Sr2Ni4GeSi (P-3m1, no. 164), V_Ni[0] (next to 3 Ni and 3 Si), pure-element reservoirs, 32-atom supercell by MACE-MPA-0 (machine-learned potential) → defect formation enthalpy ΔHf 0.94 eV
HfTiS4 (Imma, no. 74) by SG4 → modulus of rigidity (Hill average) 32.02 GPa, polycrystalline Young's modulus (Hill) 78.70 GPa, ω_max(Γ) of the simulation cell 350.0 1/cm, Poisson's ratio (Hill) 0.229, longitudinal acoustic velocity (polycrystalline average) 4.330 km/s, vt (polycrystal) 2.567 km/s
AuIn2 (Fm-3m, no. 225), Mo_Au, 1 in every 8 substituted by SOGGA (remark: doubtful: it includes the strain energy of another functional's geometry) → substitution energy E_sub 2.56 eV
SnP2 (Pa-3, no. 205) by MACE-MPA-0 (machine-learned potential) → modulus of rigidity (Hill average) 35.85 GPa, polycrystalline Young's modulus (Hill) 88.97 GPa, elastic constant C11 112.9 GPa, elastic constant C12 29.36 GPa, elastic constant C44 32.37 GPa, ω_max(Γ) of the simulation cell 432.0 1/cm